{"compound": "an extra Al atom in fluorosilicate glass (SiOF) with 7% F", "system": "charge +1, mean over cells", "method": "DFT-r2SCAN", "remark": "not checked against measurements; the glass is a bond-switching model", "effective migration barrier over 10 Å, measured from the lowest site [eV]": 2.53}
{"compound": "interstitial Al in amorphous Sc2O3", "system": "q = +3, cell-to-cell mean", "method": "DFT-r2SCAN", "remark": "not checked against measurements; a learned potential made the glass; a lower path may be missing", "effective migration barrier over 10 Å, measured from the lowest site [eV]": 3.88}
{"compound": "interstitial K in amorphous WO3", "system": "q = +1, cell-to-cell mean", "method": "PBEsol on r2SCAN geometries", "remark": "not checked against measurements; a learned potential made the glass", "effective migration barrier over 10 Å, measured from the lowest site [eV]": 0.62}
{"compound": "interstitial Cu in amorphous GeS2", "system": "q = +1, cell-to-cell mean", "method": "PBEsol on r2SCAN geometries", "remark": "not checked against measurements; a learned potential made the glass; the guest binds to a flaw of the glass in some cells", "effective migration barrier over 10 Å, measured from the lowest site [eV]": 0.81}
{"compound": "interstitial Co in amorphous GeSe2", "system": "q = 0, cell-to-cell mean", "method": "DD-PBE0 on r2SCAN geometries", "remark": "not checked against measurements; a learned potential made the glass; charge or spin leaves the guest in some cells; the guest binds to a flaw of the glass in some cells; an electronic state is unsure", "effective migration barrier over 10 Å, measured from the lowest site [eV]": 1.68}
{"compound": "interstitial Rh in amorphous InGaZnO4", "system": "q = +2, cell-to-cell mean", "method": "r2SCAN+rVV10 on r2SCAN geometries", "remark": "not checked against measurements; a learned potential made the glass; charge or spin leaves the guest in some cells; a lower path may be missing", "effective migration barrier over 10 Å, measured from the lowest site [eV]": 3.06}
{"compound": "Co-atom interstitial in amorphous SiCN:H film material with hydrogen concentration of 39 at.%", "system": "q = 0, cell-to-cell mean", "method": "r2SCAN+rVV10 on r2SCAN geometries", "remark": "not checked against measurements; the glass is a bond-switching model", "effective migration barrier over 10 Å, measured from the lowest site [eV]": 1.88}
{"compound": "additional ruthenium atom in an amorphous SiOCN matrix containing 11% hydrogen", "system": "q = 0, cell-to-cell mean", "method": "DFT-r2SCAN", "remark": "not checked against measurements; the glass is a bond-switching model; an electronic state is unsure; a lower path may be missing", "effective migration barrier over 10 Å, measured from the lowest site [eV]": 2.91}